- Pt2MgLi3H12 (P-4m2): DFT-r2SCAN calculated density 5.09 g cm⁻³, energy above the convex hull of competing phases 50 meV atom⁻¹, E_coh per atom 2.89 eV/atom, density of states at the Fermi level 0.08 per eV per atom
- rhombohedral perovskite lanthanum aluminate, temperature: 300: Boltzmann equation in r2SCAN average κL (r2SCAN, 300 K) 10.2 W/mK, κ_lat along the lowest-conductivity axis (T = 300 K, BTE, r²SCAN) 9.49 W/mK, max-to-min anisotropy ratio of the phonon thermal conductivity at room temperature from r²SCAN BTE calculations 1.21, mean relative phonon linewidth at room temperature (BTE, r2SCAN) 2.06 %, fraction of the phonon thermal conductivity carried by interband tunneling at room temperature (r2SCAN BTE) 7.36 %; vs experiment: thermal conductivity 0.32 W/(cm K) (single crystal, substrate at superconducting YBCO bolometer operating temperature)
- Zn3Sc (100) surface (Pm-3m): DFT-r2SCAN γ_surf 1.13 J m⁻²
- HoLiS2 (Fd-3m): r2SCAN+rVV10 heat of formation -2.14 eV/atom
- V6PtBa10O24 (P-3): r2SCAN+U shear elastic modulus 26 GPa, elastic modulus (E) 69 GPa
- WCaON2 (Pna2_1): rev-vdW-DF2 V/N 12.1 Å³/atom
- VCa3O4 (Pm-3m): r2SCAN+U net magnetic moment μ 0.00 μ_B/atom
- In2SrSbAs (P-3m1): HSE06+D3 net magnetic moment μ 0.00 μ_B/atom
- TiNbC2 (P4/mmm): anisotropic Eliashberg theory in r2SCAN Tc (anisotropic Eliashberg, r2SCAN) 5.5 K
- Be4GeTe5 (P3m1), temperature: 300: Boltzmann equation in r2SCAN+rVV10 average lattice thermal conductivity at room temperature from the Boltzmann transport equation with r2SCAN 12.82 W/mK, κ_lat along the lowest-conductivity axis (T = 300 K, r2SCAN+rVV10) 3.96 W/mK, lattice thermal conductivity anisotropy κ_max/κ_min at room temperature (dispersion-corrected r2SCAN) 4.4, mean fractional phonon linewidth ⟨Γ/ω⟩ at room temperature from vdW-corrected r²SCAN 0.5 %, fraction of the phonon thermal conductivity carried by interband tunneling at room temperature (r2SCAN BTE) 0.63 %
- B2OS2 (P6_3/mmc), temperature: 300: Boltzmann equation in r2SCAN+rVV10 average lattice thermal conductivity at room temperature from the Boltzmann transport equation with r2SCAN 51.68 W/mK, mean fractional phonon linewidth ⟨Γ/ω⟩ at room temperature from vdW-corrected r²SCAN 1.0 %, fraction of the phonon thermal conductivity carried by interband tunneling at room temperature (r2SCAN BTE) 0.00 %
- K3VO4 (potassium orthovanadate) (P2_13): DFT-HSE06 calculated minimum vertical gap between the valence and conduction bands 5.75 eV
- ZrMg6S8 (P-3m1): DFT-HSE06 calculated minimum vertical gap between the valence and conduction bands 2.83 eV, calculated density 2.90 g cm⁻³, energy above the convex hull of competing phases 50 meV atom⁻¹
- BAsO3 (P2_13): DFT-r2SCAN net magnetic moment μ 0.00 μ_B/atom
- HgSiF6 (mercury(II) hexafluorosilicate) (R-3): DFT-r2SCAN V/N 12.5 Å³/atom
- Sc2SeS2 (Immm): DFT-HSE06 calculated minimum vertical gap between the valence and conduction bands 2.59 eV, calculated energy gap including spin-orbit interaction 2.10 eV, calculated density 3.39 g cm⁻³, energy above the convex hull of competing phases 17 meV atom⁻¹
- Ge4NbWN8 (Pmma): r2SCAN, for the best-conducting or the mean polarisation energy ħω_pl of the lowest plasma resonance (highest-conductivity or mean polarisation) 0.91 eV
- AlGa3Au3CuTe8 (P-4): derived from AMSET without the carriers' screening of phonons (r2SCAN's bands fitted to HSE06's, with spin-orbit coupling), and from the phonons' Boltzmann equation (r2SCAN+rVV10) maximum p-type thermoelectric figure of merit at 600 K (κL scaled from 300 K) 2.52
- Ga2Mg3P4 (I-42m): G0W0@r2SCAN (with r2SCAN's spin-orbit coupling added) calculated smallest direct gap from G0W0 with spin-orbit coupling 1.72 eV, smallest vertical gap minus band gap by single-shot GW including spin-orbit effects 0.00 eV
- orthorhombic perovskite cadmium titanate (Pnma): r2SCANh high-frequency relative permittivity 5.92, frequency of the softest optical mode at the Brillouin-zone center -109 cm^-1, ω_max(Γ) with LO–TO splitting 799 cm^-1
- W2SiAs (P-6m2): DFT-r2SCAN calculated density 12.59 g cm⁻³, E_coh per atom 5.86 eV/atom, density of states at the Fermi level 0.464 per eV per atom
- LiGaWMo2O8 (Cmc21): Meep, on r2SCAN with the gap of HSE06 efficiency η of a metalens zone (λ = 633 nm) 62 %
- Rb2HgSiTe4 (C2): r2SCAN+rVV10 net magnetic moment μ 0.00 μ_B/atom
- AlNaSi7P2 (P2_1/m): DFT-HSE06 calculated E_gap 0.91 eV
- NiMgO2 (P4/nmm): Boltzmann equation in the hybrid HSE06 (remark: without scattering by spins) κL anisotropy (max/min) at room temperature from the HSE06 phonon BTE 1.53, κL along the lowest-κ direction at room temperature (HSE06, BTE) 21.64 W/mK, mean phonon thermal conductivity at room temperature from Boltzmann transport with the HSE06 hybrid functional 29.22 W/mK, HSE06 mean lattice thermal conductivity κ_lat at room temperature including boundary scattering in 20 nm grains 8.4 W/mK
- TaHf5C6 (C2/m): DFT-r2SCAN heat of formation -1.05 eV/atom
- Si3As4O12 (I-43d): r2SCAN+rVV10 V/N 13.7 Å³/atom
- TaMgLaSrO6 (Pc): DFT-r2SCAN r2SCAN-BTE phonon thermal conductivity at room temperature, maximised over all directions 3.76 W/mK
- HgGaAlSiAs4 (I-4): r2SCAN, from the elastic constants vL (polycrystal) 4.77 km/s, polycrystalline transverse sound velocity 2.72 km/s, Debye characteristic temperature from elastic data 312 K
- CaBC5 (Amm2): DFT-PBEsol V/N 10.7 Å³/atom
- tialite (aluminum titanate), temperature: 300: Boltzmann equation in the hybrid HSE06 mean phonon thermal conductivity at room temperature from Boltzmann transport with the HSE06 hybrid functional 11.71 W/mK, smallest principal value of the lattice thermal conductivity tensor at room temperature (HSE06) 10.2 W/mK, mean relative phonon linewidth at room temperature (BTE, HSE06) 2.86 %, coherence (tunnelling) conductivity normalised to total κL at room temperature (HSE06 + BTE) 7.58 %; vs experiment: thermal conductivity 2 W/(m K)
- Ta7Ti (R-3m): DFT-r2SCAN calculated density 15.20 g cm⁻³, energy above the convex hull of competing phases 36 meV atom⁻¹, E_coh per atom 7.52 eV/atom, density of states at the Fermi level 1.37 per eV per atom